* Cd1 O3 Zn2 (No. 9): r2SCAN meta-GGA temperature derivative of the conduction band minimum energy at 300 K without thermal expansion -0.07 meV/K, CBM ZPR (fixed lattice) -47 meV, conduction band edge shift at 300 K (fixed lattice) -58 meV
* Al1 Ga1 Sb2 (No. 115): r2SCAN meta-GGA temperature derivative of the conduction band minimum energy at 300 K without thermal expansion -0.13 meV/K, CBM ZPR (fixed lattice) -13 meV, conduction band edge shift at 300 K (fixed lattice) -44 meV
* monoclinic Cu2GeS3: r2SCAN meta-GGA temperature derivative of the conduction band minimum energy at 300 K without thermal expansion -0.18 meV/K, CBM ZPR (fixed lattice) -38 meV, conduction band edge shift at 300 K (fixed lattice) -72 meV
* P2 S6 Sn2 (No. 7): r2SCAN meta-GGA temperature derivative of the conduction band minimum energy at 300 K without thermal expansion -0.47 meV/K, CBM ZPR (fixed lattice) -86 meV, conduction band edge shift at 300 K (fixed lattice) -192 meV
* beta-ZnP2 (No. 14): r2SCAN meta-GGA temperature derivative of the conduction band minimum energy at 300 K without thermal expansion -0.16 meV/K, CBM ZPR (fixed lattice) -37 meV, conduction band edge shift at 300 K (fixed lattice) -66 meV
* La1 O8 V2 Y1 (No. 119): r2SCAN meta-GGA temperature derivative of the valence band maximum energy at 300 K without thermal expansion 0.39 meV/K, zero-point renormalization of the valence band maximum at fixed lattice parameters 248 meV, VBM renormalization at 300 K without thermal expansion 316 meV
* Cd3 Te4 Zn1 (No. 121): r2SCAN meta-GGA temperature derivative of the valence band maximum energy at 300 K without thermal expansion 0.15 meV/K, zero-point renormalization of the valence band maximum at fixed lattice parameters 20 meV, VBM renormalization at 300 K without thermal expansion 54 meV
* M-LiTa3O8: r2SCAN meta-GGA temperature derivative of the valence band maximum energy at 300 K without thermal expansion 0.47 meV/K, zero-point renormalization of the valence band maximum at fixed lattice parameters 306 meV, VBM renormalization at 300 K without thermal expansion 386 meV
* MgCN2 (R-3m): r2SCAN meta-GGA temperature derivative of the valence band maximum energy at 300 K without thermal expansion 0.38 meV/K, zero-point renormalization of the valence band maximum at fixed lattice parameters 263 meV, VBM renormalization at 300 K without thermal expansion 323 meV
* Al3 Fe1 (No. 136): r2SCAN meta-GGA temperature derivative of the valence band maximum energy at 300 K without thermal expansion 0.07 meV/K, zero-point renormalization of the valence band maximum at fixed lattice parameters 22 meV, VBM renormalization at 300 K without thermal expansion 36 meV
* P3 Tc1 (No. 62): r2SCAN meta-GGA temperature derivative of the conduction band minimum energy at 300 K without thermal expansion -0.19 meV/K, CBM ZPR (fixed lattice) -49 meV, conduction band edge shift at 300 K (fixed lattice) -83 meV
* Cd3 Mg1 Te4 (No. 215): r2SCAN meta-GGA temperature derivative of the valence band maximum energy at 300 K without thermal expansion 0.22 meV/K, zero-point renormalization of the valence band maximum at fixed lattice parameters 29 meV, VBM renormalization at 300 K without thermal expansion 80 meV